According to ωB97M-V//ωB97X-D3(BJ), ZrF3⁺ formation from gas-phase ZrF3Cl (e⁻ + ZrF3Cl → ZrF3⁺ + Cl + 2e⁻) (remark: not checked against measurements) has a thermochemical threshold energy at 0 K of 12.97 eV.
According to rev-vdW-DF2//r2SCAN+rVV10, the etch step (*O)3SiF + CF4(g) → (*O)2SiF2 + *OCF3 (CF4 breaking the Si-O back bond) on α-cristobalite SiO2(101) surface with a coverage of 4.9 F/nm² (1.63 nm² cell) (remark: not checked against measurements) has an adsorption energy before reaction (negative if bound) of -0.17 eV and a reaction energy (from the separated reactants to the product) of 0.58 eV.
At the transition-state theory on optB88-vdW//r2SCAN+rVV10 level, the reaction MoOF4 → MoOF3* + F* on bare Mo(110) (1.12 nm² cell, gas at 10 Pa) (remark: r2SCAN+rVV10 missed its lab check on sticking probabilities; an upper limit; no saddle was found) shows a log10 of the net rate per site in s⁻¹, ignoring competing reactions (150 °C) of 4.3, a log10 of the net rate per site in s⁻¹, ignoring competing reactions (250 °C) of 4.2, a log10 of the net rate per site in s⁻¹, ignoring competing reactions (350 °C) of 4.2 and a log10 of the net rate per site in s⁻¹, ignoring competing reactions (450 °C) of 4.2.
At the ωB97M-V//ωB97X-D3(BJ) level, gaseous Rh(OH)2⁺ (cation of: dihydroxorhodium) (remark: a ground state's spin is unsure) shows a ground-state spin multiplicity of 1.
According to B2GP-PLYP-D3(BJ)//ωB97X-D3(BJ), the gas-phase dissociative ionization e⁻ + Ge(vinyl) → Ge + C2H3⁺ + 2 e⁻ (remark: not checked against measurements; an atom's spin-orbit lowering may be too small) has a thermochemical threshold energy at 0 K of 11.63 eV.
According to vdW-DF2, CHF3 on clean Rh(111) (coverage 1.01 per nm², intact) (remark: the same calculation in r2SCAN+rVV10 missed its lab check) has an adsorption energy (negative if bound) of -0.20 eV.
At the r2SCAN+rVV10 level, the reaction S(g) → S(surface) on initially bare Ir(111), after adsorbing 11.8 S per nm² (0.76 nm² cell) (remark: this method missed its lab check; a rebuilt layer, which a real surface needn't reach) shows a mean reaction energy (from zero up to this coverage) of -4.34 eV.
According to ωB97M-V without VV10//ωB97X-D3(BJ), gaseous Hf(O)H (name: hydridooxohafnium) (remark: not checked against measurements) has a mean static electronic polarizability of 11.3 Å³.
According to LAK on r2SCAN geometries, a Ga atom (bonded to 4 O at 1.84 to 1.87 Å) in amorphous Ga-Zn oxide (Ga:Zn = 1:2) (defect-free, quenched sample 1) (remark: such values missed their lab check; a learned potential made the glass) has a quadrupole coupling C_Q of ⁷¹Ga of 8.7 MHz.
At the optB88-vdW//r2SCAN+rVV10 level, the reaction Ru(PhEt)(Et-chd) → Ru(PhEt)* + Et-chd* (Ru(PhEt)(Et-chd) = (1-ethyl-1,4-cyclohexadiene)(ethylbenzene)ruthenium) at a full inhibitor layer of pyridine (bound by pyridine → C5H4N* + ½ H2; 4.5 per nm²) on bare TiN(100) (1.78 nm² cell) (remark: not checked against measurements; a structure isn't fully relaxed; a surface atom is drawn up, over an unknown barrier; from a constrained structure, not a true saddle) shows a transition-state energy (relative to the separated reactants) of 6.17 eV and a shift of the transition-state energy by the inhibitor (inhibited less uninhibited surface, each at its best site) of 6.19 eV.
According to harmonic transition-state theory on rev-vdW-DF2, the surface reaction SiBr2CH3_ads → SiBrCH3_ads + Br_ads on single-crystal W(110) (remark: this method missed its lab check on barriers; further bonds break past the saddle) has a log10 of the forward rate constant in s⁻¹ (200 °C) of -5.4, a log10 of the forward rate constant in s⁻¹ (300 °C) of -2.1 and a log10 of the forward rate constant in s⁻¹ (400 °C) of 0.3.
At the r2SCAN + T-matrix and Boltzmann transport level, arsenic-site germanium in cubic AlAs (charge -1, no free-carrier scattering, 1e20 defects/cm³) (remark: this method missed its lab check on dopants that give free carriers; the change in the bonds probably reaches beyond the atoms calculated) shows a lattice thermal conductivity at 300 K (with only the defect's mass change) of 100 W/(m K).
At the r²SCAN level, Cl trapped at a vacancy of Al in Ru2Al3 in I4/mmm (the lowest of the inequivalent Al sites, Cl next to 4 Ru and 5 Al) shows a vibrational energy ħω of Cl in the fixed host (lowest of three modes) of 36 meV, a vibrational energy ħω of Cl in the fixed host (middle of three modes) of 39 meV and a vibrational energy ħω of Cl in the fixed host (highest of three modes) of 39 meV.
According to PBEsol + non-self-consistent spin-orbit coupling on rescaled r2SCAN geometries, a free-standing 0.59 nm thick (001) film of NbAs in I41md (4 atomic layers, unlike faces with the top one Nb-terminated, with 8.3 N atoms/nm² adsorbed in an ordered layer on the top face, 300 K, current along the more conductive in-plane <100> axis) (remark: not checked against measurements) has a ballistic conductance per width (Fermi level shifted by -0.2 eV) of 6.13 G₀/nm, a ballistic conductance per width (Fermi level shifted by -0.1 eV) of 6.69 G₀/nm, a ballistic conductance per width (Fermi level shifted by +0.1 eV) of 4.78 G₀/nm and a ballistic conductance per width (Fermi level shifted by +0.2 eV) of 3.88 G₀/nm.
At the r²SCAN level, Ti substituting for Al at the metastable form of the coincidence interface of RuAl(110) with O-terminated α-quartz SiO2(0001) (most stable site, one solute atom per 1.26 nm², matched at 10:6 surface cells, rotated by 0°, SiO2 strained by 1.1% and -1%) (remark: an idealized interface, with no sites tried inside the SiO2; the partner has distorted; the clean interface may be only metastable; may not be fully relaxed; the host has moments that may be an artifact; the interface was relaxed in a higher electronic state) shows a shortest Ti-Ru distance from the solute of 2.53 Å, a shortest Ti-Al distance from the solute of 2.91 Å, a Bader charge of the Ti solute of 1.46 e, a Hirshfeld magnetic moment of the Ti solute of 0.00 μB and a Voronoi volume of the Ti solute of 14.9 Å³.
According to rev-vdW-DF2, one chromium atom on an unsupported 1H-phase TaS2 monolayer with one sulfur vacancy on the upper side (where it lands from above) has a Bader charge of Cr of 0.53 e, a shortest Cr-S distance of 2.32 Å and a shortest Cr-Ta distance of 2.70 Å.
According to ωB97M-V//ωB97X-D3(BJ), the gas-phase reaction e + CuCl(NH2) → NH2⁺ + CuCl + 2e (remark: not checked against measurements; the double hybrid and the other functionals disagree) has a thermochemical threshold energy at 0 K of 13.38 eV.
At the HSE06-D3(BJ)//r2SCAN+rVV10 level, the reaction Hf(CH3)* + 3 F* → Hf vacancy + HfF3(CH3)(g) at a top Hf atom (originally bonded to already come out onto the surface, 6.3 Å from its site, and has 6 F) on fluorinated m-HfO2(-111), F areal density 18.3 × 10¹⁴ cm⁻² (in a rebuilt form of the surface, 1.31 nm² cell) (remark: not checked against measurements; the surface has many rebuilt forms, and lower ones may exist; the surface is metastable, as it has a lower form) shows a desorption energy of the etch product of 2.54 eV.
At the CCSD(T)//ωB97X-D3(BJ) level, the gas-phase ion-pair formation e⁻ + TiCl3(OMe) → TiCl3⁻ + OCH3⁺ (rearranged) + e⁻ (remark: not checked against measurements; some of this molecule's thresholds have a large triples correction) shows a thermochemical threshold energy at 0 K of 9.50 eV.
At the r²SCAN level, Ti on Ga's site in wurtzite GaN in P63mc (in its lowest form at each charge) (remark: not checked against measurements) shows a relaxation volume (charge +1, Fermi level at the valence band top) of 2.1 Å³, a relaxation volume (charge +1, Fermi level at the conduction band bottom) of 7.9 Å³, a slope of the formation energy with tensile biaxial strain in the (001) plane (charge +1, Fermi level at the valence band top) of -88 meV/% and a slope of the formation energy with tensile strain under uniaxial stress along [100] (charge +1, Fermi level at the valence band top) of -30 meV/%.
At the r2SCAN-D4//ωB97X-D3(BJ) level, gaseous IrCl2Br (name: bromodichloroiridium) (remark: not checked against measurements; a ground state's spin is unsure) shows an adiabatic ionization energy of 9.13 eV, an adiabatic electron affinity of 3.09 eV and an anion vertical detachment energy of 3.24 eV.
At the r2SCAN-D4//ωB97X-D3(BJ) level, the gas-phase dissociation Ru(Me-amd)(CO) → Ru(CO) + Me-amd (Me-amd: N,N'-dimethylacetamidinato) (remark: not checked against measurements) shows a bond dissociation energy at 0 K of 3.36 eV.
At the HSE06 ΔSCF level, the mean line of the regular In atoms inside the amorphous InGaZnO4 in a stack of simulation model 2 of a non-crystalline SiO2 layer over non-crystalline InGaZnO4 (remark: one small model of the interface) shows a difference of the In 3d binding energy from that of gaseous InCl3 (the solid's counted from the valence band maximum of amorphous InGaZnO4, and the gas's from the vacuum level) of -10.94 eV.
According to B2GP-PLYP-D3(BJ)//ωB97X-D3(BJ), the reaction GaOF(g) → GaF(g) + O(g) (remark: not checked against measurements) has a bond dissociation energy at 0 K of 2.89 eV.
According to GGA-PBEsol, monoclinic (P21/c) Hf0.5Zr0.5O2 with Ge on 6.25% of the cation sites and uncompensated vacancies on 1.56% of the O sites (stress-free, one quasi-random Hf15Zr15Ge2O63 cell) (remark: not checked against measurements) has a shortest edge of the pseudocubic cell of 5.102 Å, a middle edge of the pseudocubic cell of 5.179 Å and a longest edge of the pseudocubic cell of 5.294 Å.
According to r²SCAN, a Ga atom (bonded to 5 O at 1.90 to 2.00 Å) in amorphous In-Ga oxide (In:Ga = 1:2) (defect-free, quenched sample 2) (remark: such values missed their lab check; a learned potential made the glass; the sign means little, as η is near 1) has a quadrupole coupling C_Q of ⁷¹Ga of -16.0 MHz and a field-gradient asymmetry η of 0.97.
According to r²SCAN, an O atom (bonded to 3 In; 2.52 Å from the defect) at interstitial H (charge -1; as H on metal; nearest metals In at 1.9 Å, In at 2.0 Å, In at 2.8 Å, In at 2.8 Å and In at 3.1 Å) in amorphous In2O3 (remark: not checked against measurements; a learned potential made the glass; usually not the lowest form at this charge; includes a lasting rearrangement of the glass; without the cell's charged background, about 0.2 eV higher per unit of positive charge; with the core hole its sign may differ) has an initial-state O 1s binding-energy shift (relative to its element's mean in the defect-free film) of -0.10 eV and an initial-state O 1s binding-energy shift (relative to the same atom without the defect) of -0.14 eV.
According to HSE06+D3(BJ)//r2SCAN+rVV10, a single Mo adatom on bare Si(100), with buckled dimers (p(2×2)) (unreacted with the surface) (remark: the same calculation in r2SCAN+rVV10 missed its lab check; the program warned about an electronic state) has a binding energy against the free atom (positive if bound) of 3.76 eV.
At the ωB97M-V//ωB97X-D3(BJ) level, H⁻ formation from gaseous SeH(NCO) by electron-induced ion-pair dissociation, leaving Se(NCO)⁺ (remark: not checked against measurements) shows a thermochemical threshold energy at 0 K of 11.23 eV.
According to HSE, zinc-site titanium in ZnTe in F-43m has a distance from the Ti atom to its nearest neighbour, Te (charge +1) of 2.67 Å, a displacement of the Ti atom from the lattice site (charge +1) of 0.09 Å, a distance from the Ti atom to its nearest neighbour, Te (charge 0) of 2.72 Å and a displacement of the Ti atom from the lattice site (charge 0) of 0.05 Å.
At the transition-state theory on optB88-vdW//r2SCAN+rVV10 level, bis(cyclopentadienyl)ruthenium adsorbed on a full inhibitor layer of acetic acid (bound by AcOH → C2H3O2* + ½ H2; 7.6 per nm²) on clean Ru(0001) (1.57 nm² cell, gas at 10 Pa) (remark: not checked against measurements; with estimated vibrations) shows a log10 of the equilibrium fractional coverage by the intact molecule, ignoring reactions (250 °C) of -8.7.
According to RPBE//rev-vdW-DF2, Mo(CH3C(CH2)(CH3)N) adsorbed on Mo/N-terminated β-Mo2N(001) (remark: the same calculation in rev-vdW-DF2 missed its lab check) has a formation energy (against Mo(s), CH4(g), NH3(g) and H2(g)) of 5.52 eV.